[r2SCAN meta-GGA] C1 Si4 (No. 141): atomic volume = 15.8 Å3/atom
[optPBE-vdW] C2 Hf1 N1 Ti2 (No. 107), neutral hydrogen interstitial defect (H_i), periodic cell with 30 atoms: N(E) within ~0.4 eV of E_F = 0.279 states/eV per atom
[optPBE-vdW] S1 Se3 Sn1 Ta1 (No. 6), two-dimensional structure, 2L (remark: doubtful): work function Φ = 5.49 eV
[HSE12] Fe1 Ge1 Rh2, film, in (100) orientation,, around 8 Å in thickness, indices relative to the ordered structure's axes: N(E) within ~0.2 eV of E_F = 0.272 states/eV per atom, spin polarization around the Fermi energy = 15.01 %, maximum local spin moment = 3.687 μ_B
[DFT-LDA] Ag1 Cu9 (No. 65), neutral carbon interstitial defect (C_i), periodic cell with 50 atoms: N(E) within ~0.4 eV of E_F = 0.289 states/eV per atom
[PET-OMat-S (machine-learned potential)] Ge3 Pd5 Pt1 (No. 38): bulk modulus = 151 GPa
[optPBE-vdW] BiTeS (C2/m), (110) surface, 4.1 Å film: specific surface energy = 0.31 J m-2
[HSE03] Au3 Ni1 (110) surface (No. 123), film 4.1 angstroms in thickness: magnetic moment = 0.21 μ_B/atom
[DFT (PBEsol)] Zr5AgIn4 (P4/mmm): atomic volume = 20.8 Å3/atom
[r2SCAN+rVV10] Cs3PS3 (R3m), neutral S vacancy, 28-atom cell, from the pure elements: defect formation enthalpy ΔH_f = 2.64 eV
[DFT (PBEsol)] B1 P1 Se4 (100) surface (No. 82), film 5.6 angstroms in thickness: specific surface energy = 0.26 J m-2
[r2SCAN meta-GGA] Al3 La2 Pd4 Zn1 (No. 21), neutral lanthanum vacancy defect (VLa), periodic cell with 30 atoms: average outward displacement of the defect's nearest neighbors = -0.036 angstrom, max. displacement of host atoms = 0.183 angstrom
[MACE-MPA-0 (machine-learned potential)] V4AuSiC2 (P-6m2), neutral V-on-Au antisite, 32-atom cell, from the pure elements: defect formation enthalpy ΔH_f = 0.23 eV
[DFT (PBEsol)] Al1 N1 Si1 Ti1 (10-10) surface (No. 186), film 4.9 angstroms in thickness (remark: doubtful: a label or description may not fit the structure that was computed): IP = 3.89 eV
[r2SCAN meta-GGA] N1 O2 Sr1 Ta1 (No. 99), phosphorus dopant on a nitrogen site (PN), 1/6 substitution: calculated maximum gap around the Fermi energy = 1.727 eV, calculated highest occupied to lowest unoccupied eigenvalue gap = 1.727 eV [measured: undoped N1 O2 Sr1 Ta1 (perovskite, I4/mcm): optical gap = 2.1 eV (powder, from absorption onset wavelength, diffuse reflectance)]
[DFT (PBEsol)] Co5 Nb1 Sc4 (No. 123): atomic volume = 14.5 Å3/atom
[DFT-LDA] Ba4 O9 Ta2 (No. 176), bromine dopant on an oxygen site (BrO) (4-fold site), 1/18 substitution (remark: doubtful: differences from other cells or methods may come from unequal k-meshes, smearings or other settings): maximum local spin moment = 0.432 μ_B
[AM05] CsICl6 (R-3m): atomic volume = 33.7 Å3/atom
[HISS] Pt3 S4 Se1 Te1, neutral selenium antisite on the sulfur site (SeS) (site 2 of 2) in a sheet, periodic cell with 36 atoms: calculated maximum gap around the Fermi energy = 2.491 eV, calculated highest occupied to lowest unoccupied eigenvalue gap = 2.491 eV
[r2SCAN meta-GGA] Cs2GeI4 (I4/mmm), neutral I vacancy (next to 1 Ge), 35-atom cell: max. displacement of host atoms = 0.361 angstrom
[r2SCAN meta-GGA] Fe5 Ni2 Pd1 Pt2 (No. 47) (remark: doubtful: it includes the strain energy of another functional's geometry): ΔH_f = -0.18 eV atom⁻¹
[PBEsol+SOC] praseodymium oxytelluride (101) surface (No. 139), film 7.6 angstroms in thickness: work function Φ = 2.18 eV
[r2SCAN+rVV10] Al2 As3 In1 (010) surface (No. 31), film 12.4 angstroms in thickness: E_vac − E_CBM = 4.01 eV
[HSE06 hybrid DFT] As2 Cu1 Ga3 Se2 (No. 115): calculated maximum gap around the Fermi energy = 1.004 eV, calculated highest occupied to lowest unoccupied eigenvalue gap = 1.004 eV